Calculated properties

crystal	space group	system	experiment	theory	remark	result
CeLaTa2SeS	P4mm	1/1 SL	-	PBE	-	density of states within about 0.4 eV of the Fermi level 1.497 states/eV per atom; highest zone-centre vibration of the computed cell 261.3 cm⁻¹
tungsten(IV) sulfide (WS2)	P6_3/mmc	-	bulk modulus = 61 GPa	PET-OMat-S+D3(BJ) (machine-learned potential)	-	bulk modulus 61 GPa
Bi2Te2S	-	sheet, two layers, parallel, Te over Te	-	r2SCAN+rVV10	-	calculated band gap 1.03 eV
NaAgCl2	Pmmn	2 + 2 superlattice	-	PBEsol	doubtful	hole mass (harmonic mean over directions) 1.251 m_e
ordered GaP0.5Sb0.5	R3m	-	-	PBE	-	lattice constant a 4.146 Å; lattice constant c 20.39 Å; density 4.796 g/cm³; mean distance to the nearest neighbour 2.465 Å; mean distance from Ga to its 4 nearest neighbours 2.545 Å
ordered Ba0.5Sr0.5Al4	P4/mmm	1/1 SL	-	LDA	-	calculated band gap 0.00 eV
Pd2Cu2InSnBi2	P3m1	1/1 SL	-	r²SCAN	-	volume 20.7 Å³ per atom
TaTiNb2C2	P3m1	2 + 2 superlattice	-	RPBE	doubtful: it includes the strain energy of another functional's geometry	formation energy -0.60 eV per atom
TaWMo4	Cmmm	1/1 SL	-	PBE	doubtful: it includes the strain energy of another functional's geometry	formation energy -0.04 eV per atom
YFeCuNi3	P-6m2	-	-	MACE-MPA-0 (machine-learned potential)	-	shear modulus (Hill average) 64.80 GPa; Young's modulus (Hill average) 169.0 GPa; elastic constant C11 223.0 GPa; elastic constant C12 100.2 GPa; elastic constant C13 94.80 GPa; elastic constant C33 272.2 GPa
ScInB2O6	R32	2/2 SL	-	PBEsol	-	formation energy -2.62 eV per atom
Fe2CoNiB4	Pm	1 + 1 superlattice	-	MACE-MPA-0 (machine-learned potential)	-	shear modulus (Hill average) 123.4 GPa; Young's modulus (Hill average) 317.8 GPa; highest zone-centre vibration of the computed cell 677.5 cm⁻¹
HfZrS2Se2	P3m1	2 + 2 superlattice	-	PET-MAD-S 1.6+D3(BJ) (machine-learned potential)	-	elastic constant C44 8.12 GPa
TiGeSi	F222	-	-	PBE	-	density of states within about 0.4 eV of the Fermi level 0.369 states/eV per atom
CaPbCl4	R-3m	2/2 SL	-	PBEsol	-	formation energy -1.80 eV per atom
NbMoCr2Al2C2	P3m1	2/2 SL	-	PET-OMat-S (machine-learned potential)	-	formation energy -0.25 eV per atom